Simulation summary

1. In7AlP8 (space group F-43m): r2SCAN and r2SCAN+rVV10 highest polar longitudinal frequency 398 cm-1
2. Cu3V2O8 (space group P21/c): PBEsol+U highest polar longitudinal frequency 933 cm-1
3. 15R-ZnS (space group R3m, no. 160): r2SCAN highest polar longitudinal frequency 343 cm-1 [measured: ZnS (zincblende, F-43m): zone-centre LO phonon 352 cm⁻¹ (298 K)]
4. ScSnTaO6 (space group P42nm): r2SCAN highest polar longitudinal frequency 801 cm-1
5. La2HfO5 (space group Pnma): r2SCAN highest polar longitudinal frequency 659 cm-1
6. Au(BF₄)F (space group P4/n, no. 85): r2SCAN and HSE06 highest polar longitudinal frequency 1129 cm-1
7. spinel CdCr₂O₄: r2SCAN+U and HSE06 highest polar longitudinal frequency 689 cm-1
8. Sr₅Ru₄O₁₅ (space group P3̄c1, no. 165): r2SCAN and HSE06 highest polar longitudinal frequency 779 cm-1
9. CaFe2O4-type BaDy₂O₄: r2SCAN highest polar longitudinal frequency 580 cm-1
10. SrCaSeS (space group R3m, no. 160): r2SCAN and r2SCAN+rVV10 highest polar longitudinal frequency 300 cm-1
11. BaMgO₂ (space group P4/nmm, no. 129): r2SCAN highest polar longitudinal frequency 582 cm-1
12. Aurivillius-phase Bi₂W₂O₉ (space group Pbcn, no. 60): r2SCAN highest polar longitudinal frequency 1011 cm-1
13. CdAsP (space group I2₁2₁2₁, no. 24): r2SCAN highest polar longitudinal frequency 365 cm-1
14. Li₈Ta₂O₉ (space group P1̄, no. 2): r2SCAN highest polar longitudinal frequency 842 cm-1
15. Mg₆NiMnO₈ (space group P4/mmm, no. 123): r2SCAN+U and HSE06 highest polar longitudinal frequency 702 cm-1
16. CoFeO(PO₄) (space group Pnma, no. 62): r2SCAN+U and HSE06 highest polar longitudinal frequency 1188 cm-1
17. Sr₄Zn₃F₁₄ (space group P6̄2m, no. 189): r2SCAN (remark: has imaginary modes) highest polar longitudinal frequency 499 cm-1
18. Sm₂NiMnO₆ (space group P2₁/c, no. 14): r2SCAN+U and HSE06 highest polar longitudinal frequency 689 cm-1
19. CsYbCl3 (space group Pm-3m): r2SCAN and r2SCAN+rVV10 highest polar longitudinal frequency 274 cm-1
20. CdZnS2 (space group Pmc21): r2SCAN highest polar longitudinal frequency 333 cm-1
21. MnSc₂S₄ (space group C2/m, no. 12): r2SCAN and HSE06 highest polar longitudinal frequency 415 cm-1
22. LiBaBO₃ (space group P2₁/c, no. 14): r2SCAN highest polar longitudinal frequency 1354 cm-1
23. MnScO3 (space group P63cm): r2SCAN+U and HSE06 highest polar longitudinal frequency 789 cm-1
24. Ba₇Pt(BO₃)₆ (space group R3̄, no. 148): r2SCAN highest polar longitudinal frequency 1342 cm-1